DFT results

baddeleyite (zirconia), Cl incorporated on the O sublattice complexed with Ta incorporated on the Zr sublattice (ClO–TaZr), charge 0, spin 1, on the O site with 3 Zr at a mean 2.09 Å, about C1 symmetry, nucleus: Zr with 6 O at 2.03 to 2.26 Å and 1 Cl at 2.61 Å, 3.63 Å from the atom with the most spin by DD-PBE0 on HSE06 geometries (remark: hardly checked against measurements for such a metal; the isotropic part lacks core polarization) → axial ⁹¹Zr hyperfine coupling b (A∥ = a + 2b) -0.48 MHz